Simulation summary

With DFT (r2SCAN), we obtain for Zn diffusion along the coincidence interface of Ru(0001) with Si-terminated 3C-SiC(111) (4:3 lattice match, 30° rotation, strains of 1.4% and 1.4% in SiC) (remark: this method missed its lab check; an idealized interface) an excess energy of Zn on a substitutional site over the most favorable Zn configuration there of 0.00 eV, an energy of the Zn–vacancy pair on the Ru lattice sites above the Zn ground-state configuration there of 1.84 eV and a Zn interstitial(cy) energy relative to the Zn ground-state configuration there of 3.18 eV. Calculations on Zn transport along the (20-21)/[1-210] symmetric tilt grain boundary in hexagonal close-packed Ru with DFT-PBEsol (remark: the same calculation in r2SCAN missed its lab check) yield an excess energy of Zn on a substitutional site over the most favorable Zn configuration there of 0.00 eV and an energy of the Zn–vacancy pair on the Ru lattice sites above the Zn ground-state configuration there of 1.89 eV. With DFT (r2SCAN), we obtain for Zn diffusion along the Σ7 (321)[-111] symmetric tilt grain boundary in fcc Rh (remark: this method missed its lab check) an excess energy of Zn on a substitutional site over the most favorable Zn configuration there of 0.00 eV, an energy of the Zn–vacancy pair on the Rh lattice sites above the Zn ground-state configuration there of 0.88 eV and a Zn interstitial(cy) energy relative to the Zn ground-state configuration there of 1.06 eV. With DFT (r2SCAN), we obtain for Zn diffusion along the Σ3 (111)[1-10] symmetric tilt grain boundary in bcc Mo (remark: this method missed its lab check) an excess energy of Zn on a substitutional site over the most favorable Zn configuration there of 0.00 eV, an energy of the Zn–vacancy pair on the Mo lattice sites above the Zn ground-state configuration there of 0.65 eV and a Zn interstitial(cy) energy relative to the Zn ground-state configuration there of 0.27 eV.